Calculated properties

r2SCAN on PBEsol geometries run on a-Mo36Si54O10, melt-quenched (remark: its elements have begun to separate, so it may depend on the cell's size; a learned potential made the glass) finished: approximate Mo contribution to the projected density of states at the Fermi level = 89 %, approximate Si contribution to the projected density of states at the Fermi level = 10 %, approximate O contribution to the projected density of states at the Fermi level = 1 %
r2SCAN on HSE06 geometries run on orthorhombic HfO2 (hafnium oxide) (#29), Si–La defect pair (Si_Hf–La_Hf), charge 0, spin 1/2, about C1 symmetry, nucleus: O with 1 O at 2.09 Å and 3 Hf at 2.14 to 2.23 Å, with the most spin (remark: a lower, rearranged state exists; the electron may be partly the host's own; in a test radical the isotropic part was over 25% off the all-electron value) finished: isotropic ¹⁷O HFCC = -104 MHz, axial component of the ¹⁷O hyperfine tensor, (A∥ − A_iso)/2 = -94.5 MHz
DFT-r2SCAN run on InP (F-43m), S on P's site at the P core of the 90° Shockley partial, Burgers vector 1/6⟨112⟩, line along ⟨110⟩, glide plane (111), core structure: glide set, with the double-period reconstruction, one defect per 16.7 Å of line (remark: not checked against measurements; includes the potential of a charged line, which depends on the cell) finished: core-site defect level (+1/-1) above bulk E_v = 0.53 eV
TASK run on N on O's site near the interface of amorphous Al2O3 on amorphous InGaZn4O7, 2.3 Å into the amorphous Al2O3 from interface 1, at a site bonded to 4 Al (remark: one site in one model; includes a wider rearrangement of the stack; not converged with the cell's size; the same calculation in HSE06 missed its lab check) finished: effective correlation energy U_eff at charge state +4 = 1.34 eV
r2SCAN on HSE06 geometries run on low quartz (silica), S–Ga defect pair (S_O–Ga_Si), charge 0, spin 1/2, about C1 symmetry, nucleus: Ga with 3 O at 1.76 to 1.79 Å and 1 S at 2.34 Å, part of the defect, 2.34 Å from the atom with the most spin finished: ⁶⁹Ga quadrupole coupling constant = 52.7 MHz, spin density integrated over the atom's Voronoi cell = -0.008 electrons
DFT-HSE06 run on wurtzite aluminum nitride (#186), Os substituting for Al, charge +3, spin 1, about C3v symmetry, nucleus: N with 4 Al at 1.87 to 1.98 Å, 2.91 Å from the atom with the most spin finished: ¹⁴N isotropic hyperfine coupling constant = -1.04 MHz, ¹⁴N anisotropic hyperfine constant b (A∥ = a + 2b) = -0.01 MHz, ¹⁴N nuclear quadrupole coupling constant = 0.69 MHz, η = 0.00, spin density integrated over the atom's Voronoi cell = -0.008 electrons, site-projected net spin of s character (PAW sphere) = -0.001 electrons
rev-vdW-DF2 run on adsorbate-free hexagonal-phase La2O3(0001), ordered monolayer of the carboxylic acid C19H38O2 (R-COOH → RCOO* + H*, R = octadecyl, H* on a surface anion), 3.74 molecules per nm², 2 per cell (remark: this kind of calculation missed its lab check; such changes were mostly too negative; includes a rearrangement of the surface) finished: work function change upon coating (vacuum level shift, no band bending) = -0.98 eV
optB88-vdW//rev-vdW-DF2 run on the reaction Rh(CH2CHCH2)(CO)2* → Rh(CH2CHCH)(CO)2* + H* on Rh(211) precovered with 7.5 CO per nm², 1.07 nm² cell (remark: the same calculation in rev-vdW-DF2 missed its lab check on clean surfaces' barriers; the barrier may be too high, as the path starts above the reactants' lowest state; the layer rearranges into a higher form than its reference, and a lower one may exist; it binds differently on the clean surface) finished: transition-state destabilisation relative to the clean surface, both energies referenced to the gas (positive = less stable) = 2.34 eV
PBEsol (partly with r2SCAN force constants) + T-matrix and Boltzmann transport run on tetragonal rutile tin dioxide, Se substituting for O, neutral, Se relaxed off the site, 1e20 defects/cm³, averaged over directions (remark: the same calculation in r2SCAN missed its lab check) finished: drop in κ_lat at T = 300 K = 32 %, 1/κ_defective − 1/κ_pristine at 300 K = 12 m K/kW
LC-ωPBE-D3(BJ)/SMD//B3LYP-D4 run on Si-N bond breaking by 2 HF (aqueous, Si3N4 cluster model Si(NH2)2(OH)-N(SiH3)2), 3 further explicit waters, etchant at 1 mol/L, its parts already together, associative path (remark: this method missed its lab check; the change with temperature is unreliable; probably overstates the barrier, as another protonated group would leave first; ωB97M-V's Si-N barriers are far below those from measured etch rates) finished: log10 of the reaction rate per bond in 1/s from the Eyring equation at 80 °C with the preassociated etchant complex at 1 M = 1.4
G0W0@ωB97X-D3(BJ)//ωB97X-D3(BJ) run on gaseous Zn(OtBu)2, name: bis(tert-butoxo)zinc (remark: not checked against measurements) finished: negative of the energy of occupied level 14 relative to vacuum, counted from the highest, degenerate levels grouped = 17.0 eV, negative of the energy of occupied level 15 relative to vacuum, counted from the highest, degenerate levels grouped = 17.3 eV, negative of the energy of occupied level 16 relative to vacuum, counted from the highest, degenerate levels grouped = 17.4 eV, negative of the energy of occupied level 17 relative to vacuum, counted from the highest, degenerate levels grouped = 17.4 eV, negative of the energy of occupied level 18 relative to vacuum, counted from the highest, degenerate levels grouped = 18.2 eV, negative of the energy of occupied level 19 relative to vacuum, counted from the highest, degenerate levels grouped = 18.8 eV
PBEsol on r2SCAN geometries run on In_i in amorphous W50Si20N30, relaxed from the largest voids, mean over sites (remark: not checked against measurements; a learned potential made the glass; an estimate, as the glass settled further at some sites; the glass settled further at some sites) finished: solution energy with bulk indium as the reference state = 0.98 eV
a mean-field microkinetic model on RPBE//rev-vdW-DF2 (worse than guessing on published processes) run on thermal ALD of TiSi on Si-terminated TiSi(210) (axes b < c < a) from Ti(N(CH3)2)3Cp, then SiH4, then H2, doses: 10 Pa for 2 s then 100 Pa for 10 s then 100 Pa for 10 s, with 5 s purges (remark: this model missed its lab check; the model has no sink for the precursor's carbon, so any that stays limits growth; no growth of TiSi; that may be false, as this functional puts deposition too far uphill) finished: net growth per cycle (GPC) of Si at 100 °C = 0.00 atoms/nm², net growth per cycle (GPC) of Ti at 100 °C = 0.00 atoms/nm², net growth per cycle (GPC) of Si at 200 °C = 0.00 atoms/nm², net growth per cycle (GPC) of Ti at 200 °C = 0.00 atoms/nm², net growth per cycle (GPC) of Si at 300 °C = 0.00 atoms/nm², net growth per cycle (GPC) of Ti at 300 °C = 0.00 atoms/nm²
r2SCAN+rVV10//rev-vdW-DF2 run on reaction H2* + Cl* → HCl* + H* on Si-terminated IrSi(011) (axes b < a < c) precovered with 8.9 Cl per nm², 1.57 nm² cell (remark: the same calculation in rev-vdW-DF2 missed its lab check on clean surfaces' barriers) finished: reaction barrier referenced to the separately adsorbed reactants = 0.66 eV, reverse activation energy relative to the separately adsorbed products = 1.03 eV
LAK on r2SCAN geometries run on amorphous In-Ga-O with In:Ga = 1:2, Ga atom (bonded to 4 O; 3.14 Å from the defect) at interstitial H (charge -1; as H on metal; nearest metals Ga at 1.6 Å, Ga at 1.8 Å, Ga at 2.9 Å, Ga at 3.1 Å and In at 3.2 Å) (remark: such values missed their lab check; a learned potential made the glass; usually not the lowest form at this charge; includes a lasting rearrangement of the glass) finished: C_Q(⁷¹Ga) = 11.2 MHz
r2SCAN+rVV10//rev-vdW-DF2 run on CH3N(CH3)CH2C(CH2)O on the Ni/Si-terminated NiSi(010) surface (b < a < c setting) (remark: the same calculation in rev-vdW-DF2 missed its lab check) finished: formation energy ΔE_f with respect to gaseous CH4, H2O, NH3 and H2 = 3.76 eV